First-principles data

[optB88-vdW//rev-vdW-DF2] reaction MoCp(CO)2(NO)* + O* → Mo(CO)2(NO)* + cyclo[CH(O)CHCHCHCH]* on Mo(110) precovered with 11.4 O per nm², A = 1.75 nm² (remark: the same calculation in rev-vdW-DF2 missed its lab check on clean surfaces' barriers; the layer has a lower arrangement that the search missed; the layer rearranges into a higher form than its reference, and a lower one may exist; the path's real top is probably higher; the clean surface's value is doubtful; only an estimate, as no saddle converged; the clean surface's cell may differ in width): energy of the transition state less that on the clean surface, both relative to the gas = 2.74 eV
[rev-vdW-DF2] reaction Ru(acac)2(CO)2* → Ru(CH3C(O)CHC(CH2)O)(acac)(CO)2* + H* on Ru(10-15) precovered with 10.6 B per nm², 1.69 nm² cell, acac: acetylacetonate (remark: this method missed its lab check on clean surfaces' barriers; the search may have missed a lower arrangement of the layer; the clean surface was searched harder than the layer; it binds differently on the clean surface): energy of the transition state less that on the clean surface, both relative to the gas = 0.67 eV